Simulation summary

At the PW6B95-D3(BJ)//ωB97X-D3(BJ) level, the gas-phase insertion SiH2Cl2 + SiH2 → SiH3SiHCl2 shows a ΔH of reaction at 298 K of -232.6 kJ/mol.
At the r2SCAN-D4//ωB97X-D3(BJ) level, the gas-phase dissociative ionization e⁻ + V(O)H3 → VH3⁺ (rearranged) + O + 2 e⁻ (remark: not checked against measurements) shows a thermochemical reaction threshold ΔE(0 K) of 13.67 eV.
At the r²SCAN level, an extra Ga atom in hydrogenated amorphous silicon nitride (SiN:H) with 20% H (charge 0, mean over cells' lowest sites) (remark: this method missed its lab check; the glass is a bond-switching model; the guest binds to a flaw of the glass in some cells) shows a nearest-neighbor distance of Ga of 1.66 Å.
According to r²SCAN, a Ga atom (bonded to 4 O; 3.56 Å from the defect) at interstitial H (charge -1; as H on metal; nearest metals Zn at 1.6 Å, Zn at 1.7 Å, Zn at 2.9 Å, Zn at 3.1 Å and In at 3.3 Å) in low-density amorphous InGaZnO4 (5.53 g/cm³) (remark: not checked against measurements; a learned potential made the glass; usually not the lowest form at this charge; without the cell's charged background, about 0.2 eV higher per unit of positive charge; with the core hole its sign may differ) has a ΔE_B(Ga 1s, initial state) with respect to the pristine-film Ga average of -0.21 eV and an initial-state Ga 1s core-level binding energy shift relative to the same atom in the defect-free structure of -0.07 eV.
At the B2GP-PLYP-D3(BJ)//ωB97X-D3(BJ) level, the gas-phase dissociation InOBr → InO + Br (remark: not checked against measurements) shows a bond cleavage energy at 0 K of 2.86 eV.
At the r2SCAN+rVV10 level, the etch step (*O)SiF3 + HF(g) + HF(g) → *OH + HF(g) + SiF4(g) (HF breaking the last Si-O back bond, with a second HF as the proton's relay; once the site has reacted with 1 HF) on α-quartz SiO2(0001) with a surface F density of 9.7 nm⁻² (1.44 nm² supercell) (remark: not checked against measurements) shows a reaction energy from separated reactants to separated products of -0.09 eV, a ΔE_rxn from isolated reactants to adsorbed products (before desorption) of -1.06 eV and an energy required to desorb both gaseous products of 0.97 eV.
At the ωB97M-V/SMD//B3LYP-D4 level, the oxidation of the Si-Si linkage in Si(SiH3)2(OH)-SiH3 (a molecular model of silicon) in aqueous media with H2SO5 as the oxidant (+3 explicit H2O, [preassociated etchant] = 1 M, stepwise oxidation) (remark: this method missed its lab check) shows an overall free-energy barrier ΔG‡ (25 °C, largest climb from the reactants or any earlier minimum) of 92.2 kJ/mol and a log₁₀(k_TST/s⁻¹) per bond (25 °C, [preassociated etchant] = 1 M) of -3.4.
At the r2SCAN ΔSCF level, F-site O in fluorite CaF2 (charge -1, atom: Ca with 1 O at 2.22 Å and 7 F at 2.38 to 2.49 Å, 2.2 Å from the defect) (remark: such values missed their lab check, which had only other elements) shows a ΔE_B(Ca 2p) relative to the perfect crystal of -1.53 eV, an initial-state component of the calcium 2p XPS chemical shift, referenced to the defect-free host of -1.15 eV and a final-state contribution to the Ca 2p core-level shift relative to the perfect crystal of -0.38 eV.
At the a collision-limit estimate on r2SCAN-D4//PBE0-D3(BJ) level, the gas-phase reaction ZrCpCl3 → ZrCpCl2 + Cl (remark: not checked against measurements) shows a maximum possible log10 k∞ at 200 °C, k∞ in s⁻¹ of -32.9, a maximum possible log10 k∞ at 300 °C, k∞ in s⁻¹ of -24.1 and a maximum possible log10 k∞ at 400 °C, k∞ in s⁻¹ of -17.9.
According to RPBE on rescaled PBEsol geometries, the step along [010] on the (100) surface of Ir [Fm-3m, cubic] (not reconstructed, height of one monolayer) (remark: not checked against measurements; not resolved from the numerical error) has a step interaction parameter A (E_int/L = A/w² for step length L and terrace width w) of 254 meV Å.
According to r2SCAN + dilute-defect thermodynamics with r2SCAN vibrations, Al on Ru's site in RuAl [Pm-3m] (remark: not checked against measurements; uses lower magnetic states in which it wasn't relaxed) has a log₁₀ of the thermal-equilibrium defect concentration per lattice site at 400 °C at exact stoichiometry of -6.7, a base-10 logarithm of the equilibrium number of defects per lattice site at 400 °C in off-stoichiometric material with 0.2 at.% excess aluminum of -2.7 and a base-10 logarithm of the equilibrium number of defects per lattice site at 400 °C in off-stoichiometric material with 0.2 at.% excess ruthenium of -10.6.
According to PBE0-D3(BJ)//ωB97X-D3(BJ), the gas-phase reaction RuCp2 + Si(OH)(NH2)3 → Ru(OSi(NH2)3)Cp + CpH (second reactant: a molecular model of a silanol on nitride; surface modeled: silicon nitride) (remark: not checked against measurements; the new group bends back onto the metal, which a surface may not allow) has a ΔH of reaction at 298 K of 204.1 kJ/mol.
According to RPBE+D4, the coincidence interface of Cu(111) with two sheets of graphene (matched at 12:13 surface cells, rotated by 16.1°, graphene strained by -1.5% and -1.5%) (remark: the same calculation in r2SCAN missed its lab check; an idealized interface) has an adhesion work of 0.70 J/m².
According to rev-vdW-DF2, an ordered monolayer of the thiol C12H23F3S (R-SH → RS* + H*, R = 12,12,12-trifluorododecyl, H* on a surface anion) on anatase-type TiO2 with a clean exposed (101) plane (surface density 3.88 molecules per nm², 3 in each cell) (remark: this kind of calculation missed its lab check; such tilts were far too large; protons moved, so the layer isn't quite the equation's product) has an avg. tail tilt vs. surface normal of 45 °.
At the HSE06-D3(BJ)//r2SCAN+rVV10 level, the reaction SnCl3* + F* + SiCl4(g) → SnCl4* + SiFCl3(g) at a top Sn atom (originally bonded to 6 F) on (001) SnF4 (surface unit cell of 1.65 nm²) (remark: not checked against measurements; a state may be metastable) shows a ligand-uptake reaction energy of -0.24 eV.
According to RPBE//rev-vdW-DF2, further Cl atom added to Mo(110) with an existing Cl coverage of 8.0 atoms nm⁻² (1.12 nm² surface supercell) (remark: the same calculation in rev-vdW-DF2 missed its lab check on clean surfaces; the layer rearranges into a higher form than its reference, and a lower one may exist) has an E_ad (negative = bound) of -2.53 eV and a ΔE_ads relative to the clean surface (positive = weaker adsorption) of 1.30 eV.
At the r2SCAN+rVV10 level, a free-standing (110) film of 8 cation layers cut from polar orthorhombic (Pca21) HfO2 (polar axis c, with 1 × (O replaced by 2 Cl) on each face per 36 Å² cell) (remark: not checked against measurements; the k-mesh can miss a band edge) shows an E_vac − E_CBM(bulk) averaged over both faces of 3.88 eV.
At the ωB97M-V/SMD//B3LYP-D4 with no outer waters level, the aqueous conversion of [Zr(C2H5NO2)(OH)2(H2O)4]²⁺ (distorted dodecahedral, singlet, ligand bound by 2 carboxyl O, protonated at amine N) to [Zr(C2H5NO2)(OH)2(H2O)5]²⁺ (dodecahedral, singlet, ligand bound by 1 carboxyl O, protonated at amine N) (balanced by liquid water; ligand, in any protonation state: glycinate) (remark: not checked against measurements) shows a standard Gibbs energy change at 25 °C of 17.2 kJ/mol.
At the r²SCAN level, GaN in the wurtzite structure with 4.17% of its cations and 4.17% of its nitrogen atoms removed to form compensating vacancies (σ = 0, Ga46N46 supercell) (remark: the same calculation in r2SCAN+rVV10 missed its lab check) shows an in-plane optical dielectric constant (perpendicular to c) of 5.54 and an ion-clamped dielectric constant parallel to c of 5.57.
At the r2SCAN on r2SCAN+rVV10 geometries level, an M-phase (P21/c) Hf0.5Zr0.5O2 (010) film with 6 layers of metal ions and vacuum on both sides (Hf and Zr on alternating planes, each surface covered with 1 NH3 per 27 Å² cell) (remark: not checked against measurements) shows a surface formation energy (mean of both faces, relative to the crystal and free NH3 at 0 K) of 1.04 J/m², an energy with respect to the bulk monoclinic (P21/c) phase and isolated NH3 at 0 K of 286.3 meV per cation and a [E(slab + n NH3) − E(bare slab) − n E(NH3)]/n of -0.710 eV.
According to r2SCAN molecular dynamics, the recoil ejection of Cl from the surface of Si(100)-(2×1), with one H on each dimer atom, then modified (H replaced by Cl: 1.7 per nm²) (kick along the outward normal to the Cl atom, which has 1 Cl-Si bond to the surface and is outermost, 1.18 nm² cell at 0 K, one trajectory after a recoil of 5.013 eV) has a Cl kinetic energy perpendicular to the surface at 10.18 fs of 4.09 eV, a Cl kinetic energy perpendicular to the surface at 22.52 fs of 2.77 eV, a Cl kinetic energy perpendicular to the surface at 35.72 fs of 1.81 eV, a Cl kinetic energy perpendicular to the surface at 55.52 fs of 1.01 eV and a Cl kinetic energy perpendicular to the surface at 77.52 fs of 0.68 eV.
At the rev-vdW-DF2 level, CH2NH adsorbed on Ni-terminated δ-Ni2Si(100) (axes b < a < c) shows a minimum bond length from adsorbed-species carbon to surface nickel of 1.99 Å, a minimum bond length from adsorbed-species nitrogen to surface silicon of 1.88 Å, a minimum bond length from adsorbed-species nitrogen to surface nickel of 1.99 Å, a d(C–H) in the adsorbate of 1.09 Å, a d(C–N) in the adsorbate of 1.39 Å and a d(N–H) in the adsorbate of 1.03 Å.
According to PBE0-D3(BJ)/SMD//B3LYP-D4 with no outer waters and a literature proton hydration energy, the deprotonation of C9H8NO⁺ to C9H7NO and H⁺ in aqueous solution (ligand, in any protonation state: 8-hydroxyquinolinate) (remark: the same calculation in ωB97M-V/SMD missed its lab check; the method's mean absolute error on like measurements is 3.8 log units) has an acid ionization constant (pK_a) at 25 °C of 4.3.
According to scalar-relativistic MP2, an isolated Te⁰–La⁰ atom pair (ΔE = E_pair − ΣE_atom, lowest electronic state identified) (remark: not checked against measurements) has an interaction energy at a separation of 1.5 Å of 53.66 eV, an interaction energy at a separation of 1.6 Å of 37.19 eV, an interaction energy at a separation of 2 Å of 4.914 eV, an interaction energy at a separation of 2.2 Å of -0.846 eV and an interaction energy at a separation of 2.4 Å of -3.511 eV.